DFT results

Calculations on the N_{O}-H_{i} associate in θ-Al2O3 (charge +1, spin 1/2, on the O site with 3 Al at a mean 1.79 Å, about C1 symmetry, nucleus: H with 1 O at 1.07 Å, part of the defect, 3.15 Å from the atom with the most spin) with PBEsol on HSE06 geometries (remark: this charge is never the stable one) yield an isotropic ¹H HFCC a_iso of 0.07 MHz, an electron–nuclear dipolar coupling A_dip of ¹H (A∥ = A_iso + 2A_dip) of 2.03 MHz and a Voronoi spin population of the atom of 0.000 electrons.